cubic perovskite SrNbO3 in #221 | AM05 (remark: doubtful: the k-mesh, or the interpolation on it, may be too coarse) | density of states at the Fermi level: 0.251 states/eV per atom
C15 TiCo2 in #227, +3% uniaxial strain along [001] | PBEsol | density of states at the Fermi level: 1.485 states/eV per atom | strain energy: 7.666 meV atom⁻¹ | longitudinal stress in uniaxial tension (+) or compression (−): 7.347 GPa